First-principles data

substitutional Mg impurity (Ge or Si site) at the Si0.5Ge0.5-on-Si(001) interface, 1.69×10¹⁴ atoms/cm² / r²SCAN (remark: the alloy is an ordered stand-in) / energy relative to the main interface site (in place of Si, in the interior of Si): 0.49 eV / energy relative to the main interface site (in place of Si, in the sixth atomic layer of Si): 0.50 eV / energy relative to the main interface site (in place of Si, in the third atomic layer of Si): 0.44 eV / energy relative to the main interface site (in place of Si, in the first atomic layer of Si): 0.25 eV / energy relative to the main interface site (in place of Si, in the first atomic layer of Si0.5Ge0.5): 0.21 eV / energy relative to the main interface site (in place of Ge, in the second atomic layer of Si0.5Ge0.5): 0.09 eV